Task: estimate the HSE06 result for As on Ga's site next to B on Ga's site in zinc-blende GaAs (F-43m) (in its lowest form at each charge).
Answer: ε(+1/0) − E$_{VBM}$ at ΔV/V = -1.5% (hydrostatic) 0.746 eV, ε(+1/0) − E$_{VBM}$ at ΔV/V = +1.5% (hydrostatic) 0.729 eV, charge transition level ε(+1/0) relative to the VBM at -2% biaxial strain in the (001) plane, most favorable defect orientation 0.613 eV, charge transition level ε(+1/0) relative to the VBM at +2% biaxial strain in the (001) plane, most favorable defect orientation 0.516 eV, defect level E(+1/0) − E$_v$ in the most stable orientation, uniaxially stressed along [110] to -1% strain 0.663 eV and defect level E(+1/0) − E$_v$ in the most stable orientation, uniaxially stressed along [110] to +1% strain 0.646 eV

Q: What does HSE06 give for Zr at the Al position complexed with Zn at the Al position (Zr$_{\mathrm{Al}}$–Zn$_{\mathrm{Al}}$) in α-aluminum(III) oxide (R$\bar{3}$c) (ground-state structure at each charge state q) (remark: the supercell may bias an open shell's anisotropy; its two charges lie on unlike sites or axes; not checked against measurements)?
A: The ε(0/-1) − E$_{VBM}$ at ΔV/V = -1.5% (hydrostatic) is 6.686 eV, the ε(0/-1) − E$_{VBM}$ at ΔV/V = +1.5% (hydrostatic) is 6.590 eV, the defect level E(0/-1) − E$_v$, (001) biaxial strain of -2% is 6.602 eV, the defect level E(0/-1) − E$_v$, (001) biaxial strain of +2% is 6.415 eV, the defect level E(0/-1) − E$_v$ in the most stable orientation, uniaxially stressed along [100] to -1% strain is 6.618 eV and the defect level E(0/-1) − E$_v$ in the most stable orientation, uniaxially stressed along [100] to +1% strain is 6.576 eV.